Computed values

* orthorhombic LiMg2In [#63]: r2SCAN crystallographic density Dx 3.40 g/cm3, cohesive energy Ec 2.05 eV per atom, D(EF) 0.248 per eV per atom
* monoclinic Sr2ErRuO6 [#14]: r2SCAN crystallographic density Dx 6.64 g/cm3, formation energy with respect to competing phases -36 meV/atom
* colquiriite-type LiCaFeF6: r²SCAN+U crystallographic density Dx 3.24 g/cm3, formation energy with respect to competing phases -10 meV/atom
* tetragonal CsV2As2 [#139], treated as non-magnetic: r²SCAN+rVV10 crystallographic density Dx 5.33 g/cm3, cohesive energy Ec 3.86 eV per atom, D(EF) 0.978 per eV per atom
* orthorhombic ScBeC2 [#38]: r2SCAN crystallographic density Dx 3.32 g/cm3, formation energy with respect to competing phases 217 meV/atom, cohesive energy Ec 5.99 eV per atom, D(EF) 0.40 per eV per atom
* Ba2CeTiO6 [Fm-3m]: r2SCAN crystallographic density Dx 6.22 g/cm3, cohesive energy Ec 6.38 eV per atom
* tetragonal RhOF3 [#136]: r²SCAN+rVV10 crystallographic density Dx 4.93 g/cm3, cohesive energy Ec 3.54 eV per atom
* rhombohedral NaTaN2 [#166]: r2SCAN crystallographic density Dx 8.11 g/cm3, formation energy with respect to competing phases -171 meV/atom, cohesive energy Ec 5.76 eV per atom
* trigonal Pr2Tc3O9 [#165]: r2SCAN crystallographic density Dx 6.67 g/cm3
* tetragonal Hg2CdZnSe4 [#121]: r²SCAN+rVV10 crystallographic density Dx 6.87 g/cm3, formation energy with respect to competing phases 20 meV/atom, cohesive energy Ec 2.41 eV per atom
* orthorhombic RbEuBr3 [#62]: r2SCAN crystallographic density Dx 4.15 g/cm3, formation energy with respect to competing phases 10 meV/atom, cohesive energy Ec 3.59 eV per atom
* rhombohedral Rb3Pt3Sb2 [#166]: r²SCAN+rVV10 crystallographic density Dx 8.06 g/cm3, cohesive energy Ec 3.69 eV per atom, D(EF) 0.51 per eV per atom